formula & system & method & remark & result \\
\hline
SiO2(101) (α-cristobalite, 4.9 single silanols/nm²) & gain peak (mostly the Si-H stretch of SiH2 bonded to two O; the lower in wavenumber of 2 such) in the infrared difference spectrum (after less before, reacting groups only, field normal to the surface, 20 cm-1 line width) of the step O-SiH2I* + H2O → O-SiH2(OH)* + HI (earlier: SiH2I2 binds at O-H and loses I as HI), 1.6 nm² cell & r²SCAN+rVV10 & such values missed their lab check in r2SCAN+rVV10; the product may have lower forms & harm. freq. 2248 cm-1 \\
dimerized Si(100) slab (2×1 reconstruction, one terminal H per dimer atom) & band of the symmetric C-H stretch of CH3 bonded to N (one mode per cell) at the reacting site after the step Si-H* + Hf(NEtMe)4 → Si-NEtMe* + HfH(NEtMe)3, 1.2 nm² cell & r²SCAN+rVV10 & the product may have lower forms & harm. freq. 2952 cm-1; anharmonic vibrational frequency in the Morse approximation 2818 cm-1; harmonic frequency with H replaced by D 2125 cm-1 \\